Simulation summary

SiMe3(NHSiMe3) adsorbed on 4H-SiC(0001), with one OH on each top Si atom, molecular adsorption, coverage 0.56 nm⁻² by RPBE-D3//r2SCAN+rVV10 (remark: not checked against measurements; an idealized termination) -> E_ads (negative for stable adsorption) -0.59 eV
(2×1) Si(100) with F on every dimer atom, one each, etch step (*Si)2(*SiF)Si• + C2F6(g) → (*Si)2(*SiF)SiF + CF3(CF2)(g) (the dangling bond taking F from C2F6), A = 1.18 nm² per surface cell by r2SCAN+rVV10 -> Si-F distance of the newly formed bond in the product 1.60 Å
gaseous Se(OH)(OEt), name: ethoxo(hydroxo)selenium by r2SCAN-D4//ωB97X-D3(BJ) (remark: not checked against measurements) -> vertical IE 8.59 eV, first adiabatic ionization energy 8.14 eV, electron affinity (adiabatic) 0.95 eV, VDE (anion) 2.48 eV
Sc-doped rocksalt GaN with 58.3% of the cation sites substituted, fully relaxed Sc28Ga20N48 supercell, one special quasi-random structure by HSE06 on r2SCAN+rVV10 geometries (remark: not checked against measurements) -> VBO vs. wurtzite phase, anion-site alignment 0.43 eV, CBM relative to wurtzite CBM (aligned at the anions) -0.85 eV